Simulation summary

hydroxylated monoclinic HfO2(001), with 7.6 bridging OH per nm², reaction O-H* + AlCl3 → O-AlCl2* + HCl (first ligand exchange), 1.06 nm² cell / RPBE//r²SCAN+rVV10 (remark: r2SCAN+rVV10 missed its lab check on barriers) / activation barrier relative to the adsorbed state 0.89 eV / relative energy of the transition state (zero = separated reactants) -0.27 eV / reverse activation energy, taken as the largest rise from a minimum to a saddle point 0.63 eV
a-In-Ga-O (cation ratio In:Ga = 2:1), In atom (bonded to 5 O; 3.82 Å from the defect) at interstitial H (charge +1; as a hydroxyl; nearest metals Ga at 2.6 Å, In at 2.7 Å, In at 2.8 Å, In at 2.8 Å and Ga at 3.1 Å) / HSE06 on r²SCAN geometries (remark: such values missed their lab check, which had only other elements; a learned potential made the glass) / quadrupole coupling constant C_Q of ¹¹⁵In -368 MHz
Al(Me-amd)(CH3)2 adsorbed on Al/Ru-terminated RuAl(110), Me-amd: N,N'-dimethylacetamidinate / detailed balance with unit sticking on rev-vdW-DF2 (remark: this method missed its lab check on binding energies; some starts fell apart, so it may be short-lived) / log10(kd/s⁻¹) for desorption at 200 °C -0.6 / log10(kd/s⁻¹) for desorption at 300 °C 3.2 / log10(kd/s⁻¹) for desorption at 400 °C 5.8
amorphous phase of In-Ga-Zn-O with 3:1:2 cation stoichiometry, O atom (bonded to 1 In and 2 Ga; 2.65 Å from the defect) at an O vacancy holding one H (charge -1; as H on metal; the missing O was bonded to 1 In and 2 Zn; nearest metals Zn at 1.8 Å, In at 1.9 Å, Zn at 1.9 Å, In at 3.1 Å and Ga at 3.5 Å) / HSE06 on r²SCAN geometries (remark: such values missed their lab check; a learned potential made the glass; it may ionize in a larger cell; metals trap two of the electrons, and in HSE06 such forms are almost never as stable as charge +1) / ¹⁷O quadrupole coupling constant (C_Q) 4.84 MHz